DFT results

ωB97M-V//ωB97X-D3(BJ) predicts that ion-pair production in the gas phase (e + FeCl(CO)2 → Fe(CO)2⁺ + Cl⁻ + e) (remark: not checked against measurements; a ground state's spin is unsure) has a thermochemical threshold energy at 0 K of 6.98 eV.
r2SCAN-D4//ωB97X-D3(BJ) gives the NH2⁻ + Cu DEA channel of gaseous Cu(NH2) (remark: not checked against measurements) a thermochemical threshold energy at 0 K of 2.04 eV.
B2GP-PLYP-D3(BJ)//ωB97X-D3(BJ) predicts that the gas-phase dissociative electron attachment e⁻ + AlMe2Et → AlMeEt + CH3⁻ (remark: not checked against measurements) has a thermochemical threshold energy at 0 K of 3.48 eV.
ωB97M-V//ωB97X-D3(BJ) predicts that the gas-phase dissociative ionization e⁻ + GeMe3(vinyl) → GeMe2(vinyl)⁺ + CH3 + 2 e⁻ (remark: not checked against measurements) has a thermochemical threshold energy at 0 K of 9.56 eV.
r2SCAN-D4//ωB97X-D3(BJ) gives the gas-phase dissociative ionization e⁻ + MgCpH → MgCp⁺ + H + 2 e⁻ (remark: not checked against measurements) a thermochemical threshold energy at 0 K of 9.52 eV.
ωB97M-V//ωB97X-D3(BJ) gives the gas-phase dissociative electron attachment e⁻ + MeOH → CH2OH⁻ + H (parent molecule: methanol) (remark: not checked against measurements) a thermochemical threshold energy at 0 K of 4.26 eV.
r2SCAN-D4//ωB97X-D3(BJ) gives the gas-phase dissociative ionization e⁻ + NEt → CH3CHN + H⁺ + 2 e⁻ (parent molecule: ethylnitrene) (remark: not checked against measurements) a thermochemical threshold energy at 0 K of 14.93 eV.
CCSD(T)//ωB97X-D3(BJ) predicts that the gas-phase reaction e + AsH2Br → AsHBr + H⁺ + 2e (remark: not checked against measurements) has a thermochemical threshold energy at 0 K of 16.54 eV.
r2SCAN-D4//ωB97X-D3(BJ) predicts that dissociative electron ionisation of an isolated Mo(CO)(N2) molecule into Mo(N2)⁺, neutral CO and 2 outgoing electrons (remark: not checked against measurements; a ground state's spin is unsure) has a thermochemical threshold energy at 0 K of 8.25 eV.
r2SCAN-D4//ωB97X-D3(BJ) gives the gas-phase dissociative ionization e⁻ + CFBrI2 → CFI2⁺ + Br + 2 e⁻ a thermochemical threshold energy at 0 K of 9.99 eV.
B2GP-PLYP-D3(BJ)//ωB97X-D3(BJ) predicts that the ionizing electron–IrH(PF3)3 collision producing IrH(PF3)2 + PF3⁺ + 2e in the gas phase (remark: not checked against measurements) has a thermochemical threshold energy at 0 K of 13.57 eV.
CCSD(T)//ωB97X-D3(BJ) predicts that ion-pair production in the gas phase (e + SiHBrI2 → SiHI2⁺ + Br⁻ + e) (remark: not checked against measurements) has a thermochemical threshold energy at 0 K of 7.79 eV.